First-principles data

Calculations on ordered AlP0.125As0.625Sb0.25 [R3m, #160] with DFT (PBEsol) (remark: doubtful) yield a relative permittivity ε_r (electronic contribution, averaged over directions) of 10.11, an average lattice thermal conductivity at 300 K of 24.10 W/m·K, a phonon thermal conductivity κ_ph in the plane normal to c at 300 K of 29.18 W/m·K, a c-axis phonon thermal conductivity κ_ph at T = 300 K of 13.92 W/m·K, an average lattice thermal conductivity of the isotopically pure crystal at 300 K of 24.27 W/m·K and a long-wavelength index of refraction (isotropic average) of 3.179.